Be2PoTe [Pmc2_1, no. 26] by HSE06 hybrid DFT => calculated smallest valence-to-conduction band separation at the same k-point 2.62 eV
WB2P4 [P6_3mc, no. 186] by r2SCAN meta-GGA => calculated smallest valence-to-conduction band separation at the same k-point 0.17 eV
HgCd2Cl6 [R-3m] by HSE06 hybrid DFT => calculated smallest valence-to-conduction band separation at the same k-point 3.61 eV
scheelite-type yttrium vanadate [I4_1/a, no. 88] by r2SCAN meta-GGA => calculated smallest valence-to-conduction band separation at the same k-point 3.18 eV [observed: YVO4 (I41/amd): band gap = 3.7 eV (phosphor host, Eu activated)]